DFT results

La2AuZn4Ge3 in P-4m2, tetragonal by r2SCAN → plasma frequency 3.40 eV, rms Fermi velocity 6.98 ×10⁵ m/s, resistivity times mean free path 32.4 ×10⁻¹⁶ Ω m², lowest plasma frequency 1.29 eV, highest plasma frequency 4.06 eV, resistivity times mean free path along best axis 23.3 ×10⁻¹⁶ Ω m²
ScTaRuIr in F-43m, cubic by r2SCAN → reflectance (450 nm) 47 %, reflectance (550 nm) 46 %, reflectance (633 nm) 47 %, reflectance (650 nm) 47 %
Cd6GeO8 in Fm-3m, cubic by r2SCAN shifted to the HSE06 gap → direct absorption at 589 nm 0.28 per μm, efficiency of an ideal solar cell 0.5 μm thick by direct absorption 7.4 %
ZrPt6Sn in P4/mmm, tetragonal by r2SCAN → volume 16.3 Å³/atom
Cs3BiV2O8 in P-3m1 by r2SCAN → r2SCAN gap without the coupling 3.84 eV
BaFeAsO in P4/nmm, tetragonal by r2SCAN → states at the Fermi level per eV per atom of its element (Ba 5d) 0.11, states at the Fermi level per eV per atom of its element (Fe 3d) 0.68, states at the Fermi level per eV per atom of its element (As 4s) 0.015, states at the Fermi level per eV per atom of its element (As 4p) 0.085, states at the Fermi level per eV per atom of its element (O 2p) 1.74
CaScMg in P4/nmm, tetragonal by r2SCAN → mean Bader basin volume (Ca) 24.2 Å³, mean Bader basin volume (Sc) 20.7 Å³, mean Bader basin volume (Mg) 41.3 Å³
Rb4UBr7 in C2/m, monoclinic by r2SCAN+U → magnetisation 0.066 T
KAs4O6At in P6/mmm, hexagonal by r2SCAN+rVV10 shifted to the HSE06 gap → onset of direct absorption at 1 per μm 3.75 eV, theoretical onset above band gap 0.45 eV, onset of direct absorption at 10 per μm 3.80 eV, direct absorption at 589 nm 0.00 per μm, efficiency of an ideal solar cell 0.5 μm thick by direct absorption 0.3 %
V5Ga2Si in I4/mcm, tetragonal by r2SCAN → elastic constant (C11) 306 GPa, elastic constant (C12) 38.0 GPa, elastic constant (C13) 90.6 GPa, elastic constant (C33) 253 GPa, elastic constant (C44) 93.6 GPa, elastic constant (C66) 103 GPa
Sr8Rh2P in C2/m, monoclinic by r2SCAN → field gradient Vzz (Rh) -2.05 ×10²¹ V/m², field gradient's asymmetry (Rh) 0.26, field gradient Vzz (P) 2.66 ×10²¹ V/m², field gradient's asymmetry (P) 0.09
Li5PS4Cl2 in Amm2, orthorhombic by r2SCAN → mean electron effective mass 1.20 m_e